First-principles data

At the ωB97M-V/SMD//B3LYP-D4 level, the aqueous cleavage of the In-O bond of In(OH)2(H2O)-OSn(OH)3 (a cluster model of an oxide of In, Ga, Zn or Sn, such as IGZO or ITO) by OH⁻ (hydrolysis in 1 M etchant with 3 extra explicit solvent waters) (remark: this method missed its lab check; includes the metal's uptake of water; the metal may hold too few waters; forms with a further bridge, which can be much lower, were left out) shows a Gibbs energy of the transition state relative to the separated reactants (In-O breaks and H transfer, 25 °C) of -93.9 kJ/mol.
According to ωB97M-V/C-PCM//B3LYP-D4, the aqueous oxidation of the Ge-H bond of GeH2(GeH3)-H (a cluster model of germanium) by H2O2 with HF (3 further explicit waters, etchant at 1 mol/L, its parts already together, one-step oxidation) (remark: this method missed its lab check; probably too high, as this functional overestimates saddles with a long O-O bond) has a Gibbs energy of the transition state relative to the separated reactants (Ge-O forms, H-O forms, Ge-H breaks, O-O breaks and H transfer, 25 °C) of 167.0 kJ/mol.
At the LC-ωPBE-D3(BJ)/SMD//B3LYP-D4 level, the aqueous oxidation of the Si-Si bond of SiH3-SiH3 (a cluster model of silicon) by H2O2 with H3O⁺ (microsolvated by 3 additional waters, 1 M etchant with its components preassociated, oxidation in a single step) (remark: this method missed its lab check) shows a Gibbs energy of the transition state relative to the separated reactants (2 Si-O bonds form, Si-Si breaks, O-O breaks and 2 H transfers, 25 °C) of 149.0 kJ/mol.
At the ωB97M-V/C-PCM//B3LYP-D4 level, Ge–H oxidation in GeH(SiH3)2–H (SiGe cluster model) by H2SO5(aq) (microsolvated by 3 additional waters, 1 M etchant with its components preassociated, oxidation in a single step) (remark: this method missed its lab check; probably too high, as this functional overestimates saddles with a long O-O bond) shows a Gibbs energy of the transition state relative to the separated reactants (Ge-O forms, H-O forms, Ge-H breaks, O-O breaks and H transfer, 25 °C) of 144.3 kJ/mol.
According to r2SCAN-D4/SMD//B3LYP-D4, hydrolytic Ti–N bond cleavage with H3O⁺ in acidic aqueous solution (oxidised titanium nitride surface modelled as a Ti(OH)3-NHTi(OH)3 cluster) (hydrolysis in 1 M etchant with 3 extra explicit solvent waters) (remark: this method missed its lab check; no saddle was found, so a constrained structure stands in for it; includes the metal's uptake of water; the metal may hold too few waters; forms with a further bridge, which can be much lower, were left out) has a Gibbs energy of the transition state relative to the separated reactants (Ti-N breaks, 25 °C) of -14.8 kJ/mol.
At the ωB97M-V/SMD//B3LYP-D4 level, the Ge–H bond of the SiGe model cluster GeH(SiH3)2–H oxidized by aqueous H2O2 in the presence of F⁻ (microsolvated by 3 additional waters, 1 M etchant with its components preassociated, oxidation in a single step) (remark: this method missed its lab check; probably too high, as this functional overestimates saddles with a long O-O bond) shows a Gibbs energy of the transition state relative to the separated reactants (Ge-O forms, H-O forms, Ge-H breaks, O-O breaks and H transfer, 25 °C) of 162.2 kJ/mol.